| compound | symmetry | functional | remark | density of states within about 0.4 eV of the Fermi level [states/eV per atom] | spin polarisation near the Fermi level [%] |
|---|---|---|---|---|---|
| cubic Yb$_2$MnSe$_4$ | Fd-3m | PBEsol | doubtful | 2.455 | 65.43 |